[LDA (VWN)] La₂Sc₂Ge₂N (I4/mmm, no. 139): electronic DOS in a window of about ±0.2 eV centered on the Fermi energy = 0.866 states/eV per atom
[rev-vdW-DF2] Au4CuSi (Cmmm): electronic DOS in a window of about ±0.2 eV centered on the Fermi energy = 0.311 states/eV per atom
[r2SCAN+SOC] Mg2TiAl (P4/mmm): electronic DOS in a window of about ±0.2 eV centered on the Fermi energy = 0.544 states/eV per atom
[r2SCAN+D3(BJ)] BaMgAu₂Ga₂ (P3̄m1, no. 164): electronic DOS in a window of about ±0.2 eV centered on the Fermi energy = 0.404 states/eV per atom
[LDA] Na₂FeO₂ (P3̄m1, no. 164) (remark: not the ground state): electronic DOS in a window of about ±0.2 eV centered on the Fermi energy = 0.538 states/eV per atom, spin polarization near the Fermi level = -59.96 %, largest local magnetic moment (spin contribution) = 3.797 Bohr magnetons
[PBEsol] Pt₃Ag₂Cu (P3̄m1, no. 164), +1% uniaxial strain parallel to [112̄0]: electronic DOS in a window of about ±0.2 eV centered on the Fermi energy = 0.422 states/eV per atom, E_strain = 1.155 meV per atom, stress along the uniaxial loading direction (positive for tension) = 2.384 GPa
[HSE12s] YCu₂GeSi (I4mm, no. 107): electronic DOS in a window of about ±0.2 eV centered on the Fermi energy = 0.167 states/eV per atom
[PBEsol] MnCo₃Ga₄ (P4/mmm, no. 123), +3% uniaxial strain parallel to [001]: electronic DOS in a window of about ±0.2 eV centered on the Fermi energy = 0.418 states/eV per atom, spin polarization near the Fermi level = -9.84 %, largest local magnetic moment (spin contribution) = 2.458 Bohr magnetons, E_strain = 2.458 meV per atom, stress along the uniaxial loading direction (positive for tension) = 2.375 GPa
[HISS] BaCuGa (P6̄m2, no. 187): electronic DOS in a window of about ±0.2 eV centered on the Fermi energy = 0.643 states/eV per atom, average electron speed at the Fermi level = 5.529 10⁵ m/s
[WC] CdRh₂In (Fm3̄m, no. 225): electronic DOS in a window of about ±0.2 eV centered on the Fermi energy = 0.366 states/eV per atom, average electron speed at the Fermi level = 5.987 10⁵ m/s
[MS2] Zr₄N₃ (I4/mmm, no. 139): electronic DOS in a window of about ±0.2 eV centered on the Fermi energy = 0.483 states/eV per atom
[HSE12s] Zr₃S₄Te₂ (P3m1, no. 156), ε_biax = -3% in the (0001) plane: electronic DOS in a window of about ±0.2 eV centered on the Fermi energy = 0.221 states/eV per atom